DFT results

Within vdW-DF3-opt2, hcp Tb (P6_3/mmc) (remark: 4f moments left out) is found to have a spin magnetic moment μ_S on the terbium atom of 0.00 μ_B. Measurements on it find an ordered moment of 9.5 μB (hcp, for Tb, neutron diffraction).
Within HSE06, fluorite TbO2 (Fm-3m) (4f electrons in the valence) is found to have a spin magnetic moment μ_S on the terbium atom of 6.61 μ_B. Measurements on it find an ordered moment of 6.25 μB (for Tb).